Simulation summary

We ran r2SCAN+rVV10 on KTlCl$_{2}$ in #123 and found that its D$_{calc}$ is 4.16 g/cm3, its E$_{hull}$ (compound itself excluded from the hull) is 19 meV atom⁻¹ and its E$_{coh}$ per atom is 3.21 eV atom⁻¹.

When Pd$_{5}$CdP in #123 is calculated with r²SCAN, the D$_{calc}$ is 10.35 g/cm3, the E$_{hull}$ (compound itself excluded from the hull) is -32 meV atom⁻¹, the E$_{coh}$ per atom is 4.06 eV atom⁻¹ and the DOS(E$_{F}$) is 0.30 per eV per atom.

When Hg3Te2I2 in C2 (no spin) is calculated with r2SCAN+rVV10, the D$_{calc}$ is 7.42 g/cm3 and the E$_{coh}$ per atom is 1.74 eV atom⁻¹. As measured, Hg3Te2I2 (monoclinic, C2/c) has a density of 7.508 g/cm³ (calculated from X-ray cell).

We ran r²SCAN on LiVIrIn in #216 and found that its D$_{calc}$ is 10.24 g/cm3, its E$_{hull}$ (compound itself excluded from the hull) is 124 meV atom⁻¹ and its E$_{coh}$ per atom is 4.31 eV atom⁻¹.

When K$_{4}$BaBi$_{2}$ in #166 is calculated with r²SCAN, the D$_{calc}$ is 3.92 g/cm3, the E$_{hull}$ (compound itself excluded from the hull) is 57 meV atom⁻¹ and the E$_{coh}$ per atom is 2.07 eV atom⁻¹.

When Na3Y(BO3)2 in Pnma is calculated with r²SCAN, the D$_{calc}$ is 3.16 g/cm3 and the E$_{coh}$ per atom is 5.75 eV atom⁻¹.

We ran r²SCAN on K$_{6}$CdTe$_{4}$ in #186 and found that its D$_{calc}$ is 3.19 g/cm3, its E$_{hull}$ (compound itself excluded from the hull) is -24 meV atom⁻¹ and its E$_{coh}$ per atom is 2.56 eV atom⁻¹.

When Pd$_{9}$Al$_{16}$ in #225 is calculated with r²SCAN, the D$_{calc}$ is 5.55 g/cm3, the E$_{hull}$ (compound itself excluded from the hull) is 41 meV atom⁻¹, the E$_{coh}$ per atom is 4.46 eV atom⁻¹ and the DOS(E$_{F}$) is 0.31 per eV per atom.

When Cs$_{2}$Hg$_{3}$Sn$_{2}$S$_{8}$ in #2 is calculated with r2SCAN+rVV10, the D$_{calc}$ is 5.19 g/cm3, the E$_{hull}$ (compound itself excluded from the hull) is -1 meV atom⁻¹ and the E$_{coh}$ per atom is 3.02 eV atom⁻¹. In the lab, it shows a density of 5.207 g/cm³ (triclinic, from X-ray cell).

When ordered Ba$_{0.5}$Ca$_{0.5}$Ni$_{2}$P$_{2}$ in #123 is calculated with PBEsol, the D$_{calc}$ is 5.64 g/cm3 and the DOS(E$_{F}$) is 0.59 per eV per atom.

When BaPo(BO$_{3}$)$_{2}$ in #148 is calculated with PBEsol, the D$_{calc}$ is 5.43 g/cm3.

When ZrMoSb in #139 is calculated with r²SCAN, the D$_{calc}$ is 8.06 g/cm3, the E$_{hull}$ (compound itself excluded from the hull) is 84 meV atom⁻¹, the E$_{coh}$ per atom is 5.08 eV atom⁻¹ and the DOS(E$_{F}$) is 0.27 per eV per atom.

When cubic DyPd2Ga in Fm-3m is calculated with r²SCAN, the D$_{calc}$ is 10.44 g/cm3, the E$_{hull}$ (compound itself excluded from the hull) is 103 meV atom⁻¹ and the DOS(E$_{F}$) is 0.48 per eV per atom.

We ran r2SCAN+rVV10 on Cs$_{2}$PoBr$_{6}$ in #164 and found that its D$_{calc}$ is 4.83 g/cm3, its E$_{hull}$ (compound itself excluded from the hull) is 22 meV atom⁻¹ and its E$_{coh}$ per atom is 2.74 eV atom⁻¹. Measurements on Cs2PoBr6 (face-centered cubic, Fm-3m) find a density of 4.75 g/cm³.

We ran r²SCAN on BaCa3TiN4 in I41/a and found that its D$_{calc}$ is 3.79 g/cm3, its E$_{hull}$ (compound itself excluded from the hull) is -4 meV atom⁻¹ and its E$_{coh}$ per atom is 4.85 eV atom⁻¹.

We ran r²SCAN on PdCu2Al6 in P-62m and found that its D$_{calc}$ is 4.99 g/cm3, its E$_{hull}$ (compound itself excluded from the hull) is 106 meV atom⁻¹, its E$_{coh}$ per atom is 3.97 eV atom⁻¹ and its DOS(E$_{F}$) is 0.40 per eV per atom.